Calculated properties

SnPb2SrO (P4/mmm) / MACE-MPA-0 (machine-learned potential) / K_0 54 GPa